First-principles data

When polar orthorhombic (Pca21) Hf₀.₅Zr₀.₅O₂ with Ba on 3.12% of the cation sites and compensating vacancies on 1.56% of the O sites ((111) epitaxial film, biaxial strain of +3%, alloy modelled by one Zr₁₆Hf₁₅BaO₆₃ SQS, spatially uniform switching by oxygen transit through the metal planes, via Pbcm) is calculated with HSE06 on r2SCAN+rVV10 geometries (remark: not checked against measurements), the polarization switching barrier is 189.1 meV per formula unit.

When Sc- and Mo-codoped o-ZrO₂ (Pca2₁), Sc at 6.25% and Mo at 3.12% of the cation sublattice (zero stress, one Zr₂₉Sc₂MoO₆₄ SQS supercell, best unconstrained minimum-energy path found for switching 32 f.u.) is calculated with DFT (LDA) (remark: not checked against measurements), the polarization switching barrier is 30.5 meV per formula unit.

When polar orthorhombic (Pca21) Hf₀.₅Zr₀.₅O₂ with N on 3.12% of the anion sites and compensating vacancies on 1.56% of the O sites ((111) film with εxx = εyy = +2% in the film plane, one Hf₁₆Zr₁₆O₆₁N₂ SQS supercell, homogeneous reversal, former spacer layers carrying the polarization afterwards and former polar layers acting as spacers) is calculated with r2SCAN+rVV10 (remark: not checked against measurements), the polarization switching barrier is 43.6 meV per formula unit, the energy difference between the reversed and initial states at fixed dopant positions is 26.7 meV per formula unit, the Ps = ΔP/2 along the c axis is 45.0 μC/cm² and the out-of-plane Ps is 25.6 μC/cm².

When Zn and Si co-doped wurtzite Al₀.₆₇Sc₀.₃₃N (2.08% and 2.08% of cation sites, respectively) (stress-free, one Al₃₀Sc₁₆SiZnN₄₈ SQS, homogeneous ferroelectric reversal along the path through the layered-hexagonal nonpolar reference) is calculated with DFT (LDA) (remark: not checked against measurements), the polarization switching barrier is 51.1 meV per formula unit, the energy difference between the reversed and initial states at fixed dopant positions is 7.4 meV per formula unit and the Ps = ΔP/2 along the c axis is 109.8 μC/cm².